| Compound | System | Functional | Remark | Result |
|---|---|---|---|---|
| wurtzite AlN with Y on 33.3% of the cation sites | (0001) film at +3% biaxial strain, one quasi-random Al32Y16N48 cell, uniform polarization reversal through the layered hexagonal structure | HSE06 on r2SCAN+rVV10 geometries | not checked against measurements | ΔE_sw (switching barrier) 186.8 meV per formula unit |
| Pca2_1 ZrO2:(Y,Gd) with 3.12% Y and 3.12% Gd on the cation sublattice and 1.56% charge-compensating V_O on the O sublattice | unstressed, one Zr30YGdO63 SQS, uniform polarization inversion, polar → tetragonal → reversed polar | DFT-r2SCAN | not checked against measurements | ΔE_sw (switching barrier) 32.6 meV per formula unit; energy of the switched state relative to the initial state, with the dopant sites unchanged 16.7 meV per formula unit; ½ΔP on switching, c-axis component 46.0 μC/cm² |
| polar orthorhombic (Pca21) HfO2 with Gd on 6.25% of the cation sites and compensating vacancies on 1.56% of the O sites | (111) film at -2% biaxial strain, one quasi-random Hf30Gd2O63 cell, lowest unconstrained path found for polarization reversal in 32 formula units | HSE06 on r2SCAN+rVV10 geometries | not checked against measurements | ΔE_sw (switching barrier) 39.3 meV per formula unit |
| ZrO2 in space group Pca2₁ (No. 29) | (011)-oriented film under -3% epitaxial (biaxial) strain, coherent polarization switching through the tetragonal phase | r2SCAN+rVV10 | not checked against measurements | ΔE_sw (switching barrier) 31.2 meV per formula unit; ½ΔP on switching, c-axis component 59.6 μC/cm²; projection of the spontaneous electric polarisation onto the film normal 43.4 μC/cm² |
| vacancy-compensated Sc-doped Pca2₁ Hf0.5Zr0.5O2, Sc on 12.5% of cation sites and vacancies on 3.12% of O sites | (111) film, -2% biaxial strain, Hf14Zr14Sc4O62 SQS cell, homogeneous polarization switching via the tetragonal phase | HSE06 on r2SCAN+rVV10 geometries | not checked against measurements; the polar phase is strongly distorted | ΔE_sw (switching barrier) 14.7 meV per formula unit |
| polar Pca2₁ ZrO2 with cation-site La and anion-site F fractions of 6.25% and 3.12% respectively | zero external stress, single Zr30La2O62F2 SQS cell, lowest-lying free (unconstrained) switching path found, 32-f.u. cell | DFT-PBEsol | not checked against measurements; its saddle is one of uniform reversal | ΔE_sw (switching barrier) 33.4 meV per formula unit |
| boron- and lanthanum-codoped wurtzite AlN, with 4.17% and 4.17% of cation sites occupied, respectively | zero external stress, single Al44B2La2N48 SQS cell, concerted ferroelectric switching via layered hexagonal geometry | DFT (LDA) | not checked against measurements | ΔE_sw (switching barrier) 267.1 meV per formula unit; energy of the switched state relative to the initial state, with the dopant sites unchanged -6.6 meV per formula unit; ½ΔP on switching, c-axis component 135.1 μC/cm² |
| Hf0.5Zr0.5O2 in space group Pca2₁ (No. 29) | (101) film biaxially strained by 0%, one Hf16Zr16O64 SQS, P reversal in 32 f.u., lowest path found, path unconstrained | DFT (LDA) | not checked against measurements | ΔE_sw (switching barrier) 56.3 meV per formula unit |